{"compound": "orthorhombic Sc₂HfSe₄", "space_group": "Cmmm, no. 65", "method": "r2SCAN+rVV10", "density [g/cm³]": 6.26, "energy above competing phases [meV/atom]": 21, "cohesive energy [eV/atom]": 5.49, "states at Fermi level [per eV per atom]": 0.45}
{"compound": "cubic Ag₃AsO₄", "space_group": "P4̄3n, no. 218", "method": "r²SCAN", "density [g/cm³]": 6.64, "energy above competing phases [meV/atom]": 9, "cohesive energy [eV/atom]": 3.60, "experimental value": "density = 6.657 g/cm³ (298 K)"}
{"compound": "shandite-type Ni₃Tl₂S₂", "method": "r2SCAN+rVV10", "density [g/cm³]": 9.08, "energy above competing phases [meV/atom]": -12, "cohesive energy [eV/atom]": 3.99, "states at Fermi level [per eV per atom]": 0.55}
{"compound": "rhombohedral CdAlSbTe", "space_group": "R3m, no. 160", "method": "r2SCAN+rVV10", "density [g/cm³]": 5.09, "energy above competing phases [meV/atom]": 15, "cohesive energy [eV/atom]": 2.94}
{"compound": "hexagonal FeGe", "space_group": "P6/mmm, no. 191", "method": "r²SCAN", "density [g/cm³]": 7.27, "energy above competing phases [meV/atom]": 58, "cohesive energy [eV/atom]": 4.26, "states at Fermi level [per eV per atom]": 0.64}
{"compound": "tetragonal La₂Sc₂O", "space_group": "P4/mmm, no. 123", "method": "r2SCAN+rVV10", "density [g/cm³]": 5.35, "energy above competing phases [meV/atom]": 3, "cohesive energy [eV/atom]": 5.26, "states at Fermi level [per eV per atom]": 0.64}
{"compound": "tetragonal Fe₃Co₅", "space_group": "P4/mmm, no. 123", "method": "r²SCAN", "density [g/cm³]": 8.49, "energy above competing phases [meV/atom]": 21, "cohesive energy [eV/atom]": 4.85, "states at Fermi level [per eV per atom]": 0.79}
{"compound": "tetragonal CuIn₃P₂S₂", "space_group": "P4̄m2, no. 115", "method": "r²SCAN", "density [g/cm³]": 4.73, "energy above competing phases [meV/atom]": 15, "cohesive energy [eV/atom]": 3.47}